{"compound": "SiO2 on Si(001) under 1.5% biaxial tension", "system": "Si atom (bonded to 3 Si at 2.31 to 2.40 Å; 0.0 Å from the defect's centre; 0.7 Å into the Si from the interface) at a Si dangling bond (backed by three Si, a centre of the Pb family) (charge -1; 0.7 Å into the Si from the interface) in a stack", "method": "r2SCAN ΔSCF on HSE06 geometries", "remark": "atoms' shifts narrowly missed their lab check; one small model of the interface; the frozen core made Si's shifts 12% too large in test molecules", "Si 2p chemical shift relative to the same atom in the absence of the defect [eV]": -1.56}
{"compound": "silicon", "system": "Pd interstitial, charge 0, atom: Si with 4 Si at 2.33 to 2.41 Å and 1 Pd at 2.48 Å, 2.5 Å from the defect", "method": "PBEsol ΔSCF on r2SCAN geometries", "remark": "such values missed their lab check; one k-point can split like atoms by about 0.3 eV; the frozen core may make Si's shifts 10 to 20% too large", "ΔBE(Si 2p) vs. defect-free bulk [eV]": 0.06}
{"compound": "SiO₂ on 4H-SiC(0001) and (000-1) (model 2)", "system": "Si atom (bonded to 4 C at 1.80 to 1.91 Å; 1.8 Å from the defect's centre; 1.4 Å into the 4H-SiC from the interface at the C face (000-1) of 4H-SiC) at a C dangling bond (backed by three Si) (charge -1; 0.8 Å into the 4H-SiC from the interface at the C face (000-1) of 4H-SiC) in a stack", "method": "PBEsol ΔSCF on HSE06 geometries", "remark": "atoms' shifts narrowly missed their lab check; one small model of the interface; the frozen core made Si's shifts 12% too large in test molecules", "Si 2p BE shift (reference: mean peak position inside defect-free 4H-SiC) [eV]": -0.72, "initial-state term of the Si 2p XPS chemical shift, measured from the mean peak position within the 4H-SiC of the defect-free model [eV]": -0.81, "Si 2p final-state shift with respect to the mean line in the interior of pristine 4H-SiC [eV]": 0.09}
{"compound": "4H-silicon carbide", "system": "S-on-C substitution, 4H polytype, charge +2, on the C site with 4 Si at 1.88 to 1.90 Å, atom: Si with 3 C at 1.83 to 1.84 Å and 1 S at 2.18 Å, 2.2 Å from the defect", "method": "HSE06 ΔSCF on r2SCAN geometries", "remark": "such values missed their lab check; the frozen core may make Si's shifts 10 to 20% too large", "Si 2p BE shift referenced to the same crystallographic site in the pristine host [eV]": 1.43, "Si 2p core-level shift with respect to the site-averaged pristine bulk value [eV]": 1.41}